Computed values

Q: What does r²SCAN give for Y3RuCu2 [P4/mmm, No. 123]?
A: The current spin polarisation (positive for majority spin) is 0.00 %, the minimum plasma frequency over all directions is 4.53 eV, the ħω_p (largest principal component) is 4.77 eV, the product of bulk resistivity and electron mean free path is 13.3 10⁻¹⁶ Ω m², the best-axis ρλ product is 13.1 10⁻¹⁶ Ω m² and the resistivity scaling figure of merit ρ0 × λ (worst axis) is 13.7 10⁻¹⁶ Ω m².

Task: estimate the r²SCAN result for FeB-type LaCu (without spin polarization).
Answer: calculated energy band gap 0.00 eV

Q: What does r²SCAN+U give for ScCrTeO6 [P321] (remark: the magnetic order is undecided)?
A: The largest atomic magnetic moment is 2.45 Bohr magnetons, the saturation magnetization is 0.12 T and the magnetic energy difference ΔE = E_other − EFM (lowest-energy other order) is -4 meV per magnetic atom.

Task: estimate the r²SCAN result for TiTaNi6 [P-6m2, No. 187].
Answer: average volume per atom 11.7 A^3/atom

Q: What does DD-RSH-CAM with spin-orbit coupling give for Sr3Ga3N5 [P-1, No. 2]?
A: The calculated DD-RSH-CAM minimum direct gap minus fundamental gap is 0.00 eV.

Q: What does r²SCAN give for Mn7GeN2 [P4/mmm, No. 123]?
A: The average volume per atom is 12.7 A^3/atom.

Task: estimate the r²SCAN result for the (001) surface plane of Sr2WO5 [Pnma, No. 62].
Answer: specific surface energy 0.70 J m-2

Q: What does r²SCAN give for the (001) surface plane of BaCu3Si2 [C2/m, No. 12]?
A: The specific surface energy is 0.60 J m-2.

Q: What does r²SCAN give for GdRh2Zn [P4/mmm, No. 123]?
A: The bulk modulus K is 140 GPa.

Q: What does r²SCAN give for the (0001) surface plane of SrBi2Te4 [R-3m, No. 166]?
A: The ionization potential is 5.89 eV.

Q: What does GGA-PBEsol give for the (100) surface plane of Tb16AlP15 [Im-3m, No. 229]?
A: The specific surface energy is 0.87 J m-2.

Task: estimate the r²SCAN result for Ti16Sn3WO40 [P1].
Answer: elastic shear modulus 102 GPa and elastic modulus (E) 263 GPa

Q: What does r²SCAN give for the (01-12) surface of Nb2W3Mo4 [P-3m1]?
A: The E_vac − EF is 3.86 eV.

As measured, BaMg2Bi2 (P-3m1) has a density of 5.95 g/cm³ (Al2CaSi2 type, X-ray density).
Q: What does r²SCAN give for BaMg2Bi2 [P-3m1]?
A: The ρ is 5.86 g cm⁻³, the decomposition energy ΔEd (compound minus competing phases) is -101 meV atom⁻¹ and the energy of cohesion is 2.80 eV/atom.

Task: estimate the r²SCAN result for the (010) surface plane of Ag2ZnSiO4 [Pc, No. 7].
Answer: specific surface energy 0.64 J m-2

Task: estimate the r²SCAN result for Ni5AsSe2 [I4/mmm].
Answer: formation energy per atom -0.26 eV/atom